First-principles data

beta-manganese dioxide (space group P4_2/mnm, #136) by GGA-PBE → density ρ 5.13 g cm⁻³, energy relative to competing phases -111 meV per atom, cohesive energy E_c 5.06 eV atom⁻¹; vs expt.: density = 5.08 g/cm³ (pyrolusite), cohesive energy = 4.4716 eV per atom (tetragonal, 0 K)
VMn2NiO6 (space group P1, #1) by r2SCAN+U+rVV10 → magnetic moment per atom 0.00 μB per atom
Be2Ta2CN2 (space group R-3m, #166) by r²SCAN → E_f -0.90 eV atom⁻¹
CuTh3Sb6 (space group P4/nmm, #129) by r²SCAN → magnetic moment per atom 0.00 μB per atom
ClO2F (chloryl fluoride) (space group P-1, #2) by diffusion Monte Carlo on cohesion (with LDA's fixed nodes, against r2SCAN+rVV10) → change in cohesive energy on going from DFT to diffusion QMC -0.36 eV atom⁻¹
AlTcTi2 (space group P4/mmm, #123) by r²SCAN → E_f -0.58 eV atom⁻¹
GaNi4Ge (space group Pmn2_1, #31) by GGA-PBEsol → volume per atom 11.3 Å³ per atom
ScCuKSe3 (space group Cmcm, #63) by r²SCAN → volume per atom 24.4 Å³ per atom
Mn2O3H3Br (space group R-3m, #166) by GGA-PBE → volume per atom 13.0 Å³ per atom
FeMn3P4 (space group R3, #146) by GGA-PBE → density ρ 6.26 g cm⁻³, energy relative to competing phases 153 meV per atom, cohesive energy E_c 4.29 eV atom⁻¹, electronic density of states at the Fermi level N(E_F) 0.81 per eV per atom
Ru5Si3 (space group Pbam, #55) by r²SCAN → magnetic moment per atom 0.00 μB per atom
Fe2NBr (space group Pna21) by r2SCAN+rVV10 → E_f -0.17 eV atom⁻¹